[PBEsol ΔSCF on HSE06 geometries] relaxed-Si0.5Ge0.5(001)/SiO2 heterostructure, Ge atom (bonded to 2 Si at 2.41 to 2.47 Å and 1 Ge at 2.50 Å; 0.0 Å from the defect's centre; 1.0 Å into the Si0.5Ge0.5 from the interface) at a Ge dangling bond (backed by two Si and one Ge) (charge -1; 1.0 Å into the Si0.5Ge0.5 from the interface) in a stack (remark: atoms' shifts narrowly missed their lab check; one small model of the interface; the alloy is an ordered stand-in): core-level Ge 2p binding-energy shift (relative to the same atom without the defect) = -1.10 eV, initial-state part of the Ge 2p shift (relative to the same atom without the defect) = -0.98 eV, final-state (screening) part of the Ge 2p shift (relative to the same atom without the defect) = -0.12 eV